Computed values

CoRh2W (space group Ama2), (010) surface plane, 9.2 Å film | BEEF-vdW (remark: doubtful) | magnetic moment 0.19 μ_B/atom
TiTaMnIr, (110) film, about 9 Å thick, with Co for the outermost Ir | DFT-r2SCAN (remark: doubtful) | magnetic moment 0.20 μ_B/atom
In5LiPr (space group P4/mmm) | DFT-PBEsol | magnetic moment 0.33 μ_B/atom
Fe2Sc3Mg (space group P4/mmm), (110) surface plane, 11.0 Å film | HSE12s | magnetic moment 0.74 μ_B/atom
Y2Co3Ge (space group P63/mmc), (10-10) surface, 9.0 Å film | DFT-PBEsol | magnetic moment 0.20 μ_B/atom
PdCo (space group P-6m2), (11-20) surface plane, 4.0 Å film | HSE12s | magnetic moment 1.23 μ_B/atom
Co2Pd2Ni5 (space group C2/m), (100) surface, 15.4 Å film | DFT-HSE06 | magnetic moment 1.03 μ_B/atom
La3FeAl3Si2 (space group P-62m), (10-10) surface, 6.1 Å film | DFT-HSE06 | magnetic moment 0.29 μ_B/atom